HSE06 predicts that a vacancy of O next to interstitial H in α-quartz SiO2 (space group P3221) (net spin 0 μB at charge +3 and 1 μB at charge +2) (remark: one charge is never the lowest (negative U); the pair isn't bound at some charges; an unsure charge correction; the carrier changes its orbital on the way; such barriers missed their lab check, and real ones can be far lower) has a height of the crossing point above the initial-state minimum in the configuration coordinate diagram, hole capture at q = +2 of 0.28 eV and a Marcus barrier for hole capture in charge state +2 of 0.11 eV.

HSE06 gives a substitutional Te atom complexed with a substitutional Te atom in diamond cubic elemental silicon (charge +1, spin 1/2, about C3v symmetry, nucleus: Te with 3 Si at 2.56 to 2.57 Å, part of the defect, 2.56 Å from the atom with the most spin) (remark: probably depends on the cell's size; the isotropic part lacks core polarization; in a test radical the isotropic part was over 25% off the all-electron value) a ¹²⁵Te isotropic hyperfine parameter a of -1933 MHz and an anisotropic ¹²⁵Te hyperfine constant b (A∥ = a + 2b) of -47.4 MHz.

HISS predicts that a substitutional Sr impurity at the Hf site complexed with an O vacancy defect in monoclinic hafnium(IV) oxide (on the O site with 3 Hf neighbours at a mean 2.08 Å, net spin 0 μB at charge +2 and 1 μB at charge +1, in a metastable form at charge +1) (remark: one charge is never the lowest (negative U); such values missed their lab check) has a vertical luminescence energy for conduction-band electron capture, initial defect charge +2 of 0.69 eV and a vertical electron photoionization energy of the defect in charge state +1 of 3.50 eV.